Formula & Case & Method & Remark & Result \\
\hline
LaIr$_5$/GaAs(001) contact & - & r²SCAN with HSE06 band edges & this method failed its lab check & Φ$_{Bn}$ 0.54 eV; Φ$_{Bp}$ 0.68 eV \\
a-Be$_2$La$_2$O$_5$ on top of Si$_3$Ge & - & r²SCAN with hybrid band edges & a learned potential made the glass; this method failed its lab check & electron injection barrier 2.441 eV; hole injection barrier 2.543 eV \\
WN/F-terminated diamond(111) contact & - & r²SCAN with HSE06 band edges & this method failed its lab check & Φ$_{Bn}$ 3.72 eV; Φ$_{Bp}$ 1.58 eV \\
Pt_Ni at the NiSi$_{0.5}$Ge$_{0.5}$(10-1)/Si$_{0.5}$Ge$_{0.5}$(111) interface & 1.88×10¹⁴/cm² & HSE06 & an idealized interface; the same calculation in r2SCAN failed its lab check & electron Schottky barrier height 0.44 eV; p-type SBH 0.48 eV \\
monolayer InSe/Pt$_3$Sn(111) interface & - & r²SCAN+rVV10 with HSE06 band edges & this method failed a lab check: a barrier's change between two contacts, against spectra & Φ$_{Bn}$ 0.655 eV; Φ$_{Bp}$ 1.757 eV \\
ScGa$_2$/O-terminated diamond(001) contact & - & r²SCAN with HSE06 band edges & this method failed its lab check & Φ$_{Bn}$ 3.16 eV; Φ$_{Bp}$ 2.14 eV \\
ZrB$_2$/O-terminated diamond(110) contact & - & r²SCAN with HSE06 band edges & this method failed its lab check & Φ$_{Bn}$ 2.99 eV; Φ$_{Bp}$ 2.31 eV \\
TaGe$_2$/6H-SiC(0001) contact & - & r²SCAN with HSE06 band edges & this method failed its lab check & Φ$_{Bn}$ 1.09 eV; Φ$_{Bp}$ 1.82 eV \\
NiSi on InGaP2(110) & - & r²SCAN with HSE06 band edges & this method failed a lab check: a barrier's change between two contacts on one III–V crystal; this method failed a lab check: a barrier's change between two nitrides or other such compounds on Si or Ge & Φ$_{Bn}$ 0.75 eV; Φ$_{Bp}$ 0.99 eV \\
Ti$_2$N(111) (P4$_2$/mnm) contact to Ba$_3$V$_2$O$_8$(01-15) (R-3m) & - & r²SCAN+rVV10 with HSE06 band edges & this method failed a lab check: a barrier's change between two metals on one substrate & Φ$_{Bn}$ 0.63 eV; Φ$_{Bp}$ 4.71 eV \\
YB$_{12}$(110) (Fm-3m) contact to Gd$_2$Sn$_2$O$_7$(110) (Fd-3m) & - & r²SCAN+rVV10 with HSE06 band edges & this method failed a lab check: a barrier's change between two metals on one substrate; 4f levels left out & Φ$_{Bn}$ 0.93 eV; Φ$_{Bp}$ 3.63 eV \\
NdHg(100) (Pm-3m) contact to Ga$_2$O$_3$(100) (C2/m) & - & r²SCAN+rVV10 with HSE06 band edges & this method failed a lab check: a barrier's change between two metals on one substrate; 4f levels left out & Φ$_{Bn}$ -0.10 eV; Φ$_{Bp}$ 4.27 eV \\
CuAu(101) on wurtzite-structured BeO(10−10) & - & r²SCAN+rVV10 with HSE06 band edges & - & Φ$_{Bn}$ 5.62 eV \\
ZrIr$_2$/α-Ga$_2$O$_3$(0001) contact & - & r²SCAN with HSE06 band edges & this method failed its lab check & Φ$_{Bn}$ 0.33 eV; Φ$_{Bp}$ 4.30 eV \\
a-Al$_{0.6}$Sc$_{0.4}$O$_{1.5}$ on top of GaN & - & r²SCAN with hybrid band edges & a learned potential made the glass; this method failed a lab check: barrier for electrons & electron injection barrier 2.148 eV \\
monolayer SnO/W(110) interface & - & r²SCAN+rVV10 with HSE06 band edges & the sheet didn't stay whole; this method failed a lab check: a barrier's change between two contacts, against spectra & Φ$_{Bn}$ 1.793 eV; Φ$_{Bp}$ 2.195 eV \\